DFT results

According to r²SCAN, ScHfGaGe$_3$ in No. 38 has an absorption cross section per unit volume of a small sphere in water from 400 to 700 nm of 12 μm²/μm³ and an absorption cross section per unit volume of a small sphere in water from 700 to 1350 nm of 5.3 μm²/μm³. At the r²SCAN level, FeCoIr$_3$ in No. 160 shows an absorption cross section per unit volume of a small sphere in water from 400 to 700 nm of 9.9 μm²/μm³ and an absorption cross section per unit volume of a small sphere in water from 700 to 1350 nm of 2.1 μm²/μm³. According to r²SCAN+rVV10, SrPt3Bi3 in P63/m has an absorption cross section per unit volume of a small sphere in water from 400 to 700 nm of 17 μm²/μm³ and an absorption cross section per unit volume of a small sphere in water from 700 to 1350 nm of 7.4 μm²/μm³. According to r²SCAN, Ti$_5$Ir$_6$Cu in No. 71 has an absorption cross section per unit volume of a small sphere in water from 400 to 700 nm of 7.7 μm²/μm³ and an absorption cross section per unit volume of a small sphere in water from 700 to 1350 nm of 3.5 μm²/μm³. According to r²SCAN, Ni$_3$Co$_3$Te$_8$ in No. 166 has an absorption cross section per unit volume of a small sphere in water from 400 to 700 nm of 18 μm²/μm³ and an absorption cross section per unit volume of a small sphere in water from 700 to 1350 nm of 5.7 μm²/μm³. At the r²SCAN+rVV10 level, Ba$_2$Sr$_5$Bi$_3$P$_2$ in No. 139 shows an absorption cross section per unit volume of a small sphere in water from 400 to 700 nm of 9.2 μm²/μm³ and an absorption cross section per unit volume of a small sphere in water from 700 to 1350 nm of 3.7 μm²/μm³. According to r²SCAN, Ta2PdPt6 in C2/m has an absorption cross section per unit volume of a small sphere in water from 400 to 700 nm of 9.6 μm²/μm³ and an absorption cross section per unit volume of a small sphere in water from 700 to 1350 nm of 3.2 μm²/μm³. According to r²SCAN+rVV10, La3RuBr3 in I4132 has an absorption cross section per unit volume of a small sphere in water from 400 to 700 nm of 13 μm²/μm³ and an absorption cross section per unit volume of a small sphere in water from 700 to 1350 nm of 5.6 μm²/μm³. According to r²SCAN, V$_4$InGeC$_2$ in No. 187 has an absorption cross section per unit volume of a small sphere in water from 400 to 700 nm of 13 μm²/μm³ and an absorption cross section per unit volume of a small sphere in water from 700 to 1350 nm of 5.8 μm²/μm³. According to r²SCAN, HfZrMnRu in P4mm has an absorption cross section per unit volume of a small sphere in water from 400 to 700 nm of 13 μm²/μm³ and an absorption cross section per unit volume of a small sphere in water from 700 to 1350 nm of 6.0 μm²/μm³. At the r²SCAN level, La$_3$RhPt$_8$ in No. 166 shows an absorption cross section per unit volume of a small sphere in water from 400 to 700 nm of 13 μm²/μm³ and an absorption cross section per unit volume of a small sphere in water from 700 to 1350 nm of 4.0 μm²/μm³. According to r²SCAN, Mg6RuTe2 in P-62m has an absorption cross section per unit volume of a small sphere in water from 400 to 700 nm of 11 μm²/μm³ and an absorption cross section per unit volume of a small sphere in water from 700 to 1350 nm of 2.3 μm²/μm³.